Calculated properties

Calculations on Ge on Al's site next to Zn on Al's site in wurtzite AlN [P63mc] (charge -1, spin 1/2, about C1 symmetry, nucleus: Al with 4 N at 1.89 to 1.90 Å, 5.21 Å from the atom with the most spin) with DD-PBE0 on HSE06 geometries (remark: this charge is never the stable one) yield a ²⁷Al quadrupolar coupling constant of 1.95 MHz and a net spin within the atom's Voronoi cell of 0.004 electrons.

With DD-PBE0 on HSE06 geometries, we obtain for a Ca–N defect pair (Ca(Al)–N(O)) in sapphire (aluminum(III) oxide) (charge -1, spin 1/2, about C1 symmetry, nucleus: Al with 5 O at 1.88 to 1.97 Å and 1 N at 1.96 Å, 1.96 Å from the atom with the most spin) a ²⁷Al quadrupolar coupling constant of -5.43 MHz and a net spin within the atom's Voronoi cell of -0.002 electrons.

With PBEsol on HSE06 geometries, we obtain for Al on Si's site next to Mg on Si's site in 4H-SiC [P63mc] (4H polytype, charge -1, spin 1, on the hexagonal site of Si and the quasi-cubic site of Si, about Cs symmetry, nucleus: Al with 4 C at 1.96 to 1.99 Å, part of the defect, 1.96 Å from the atom with the most spin) a ²⁷Al quadrupolar coupling constant of 4.73 MHz and a net spin within the atom's Voronoi cell of 0.015 electrons.